| Compound | Case | Method | Remark | ⁶⁷Zn C_Q [MHz] | Quadrupolar asymmetry |
|---|---|---|---|---|---|
| amorphous InGaZnO4 of low density (5.24 g/cm³) | Zn atom (bonded to 4 O; 2.64 Å from the defect) at interstitial H (charge -1; as H on metal; nearest metals In at 1.8 Å, In at 1.9 Å, Zn at 2.6 Å, Ga at 2.8 Å and In at 3.4 Å) | DFT (r2SCAN) | such values missed their lab check; a learned potential made the glass; usually not the lowest form at this charge; includes a lasting rearrangement of the glass | 19.3 | 0.77 |